SrZrO3 in Pnma, +1.5% biaxial strain in the (001) plane by PBEsol -> longest distance from O to its first shell of neighbours 2.116 Å, strain normal to the (001) plane -1.234 %
ordered Zr₀.₇₅Hf₀.₂₅O₂ in Pmm2, No. 25, +2% [001] uniaxial strain by r2SCAN -> longest distance from O to its first shell of neighbours 2.672 Å, mean transverse strain -0.199 %
Hf₃NbO₈ in Amm2, No. 38, (001) plane strained biaxially by +0.75% by PBE -> longest distance from O to its first shell of neighbours 2.091 Å, strain normal to the (001) plane -0.356 %
ordered W₀.₅Mo₀.₅O₃ in P2₁, No. 4, +2% [100] uniaxial strain by PBEsol -> longest distance from O to its first shell of neighbours 2.016 Å, mean transverse strain -0.702 %